Cl adatom on Si-terminated tetragonal MoSi$_{2}$(112) at an initial I coverage of 5.6 nm⁻², simulation cell of 1.24 nm² in the surface plane | rev-vdW-DF2 (remark: the surface itself rearranges; the search may have missed a lower arrangement of the layer) | shortest bond from adsorbate Cl to surface Si: 2.10 Å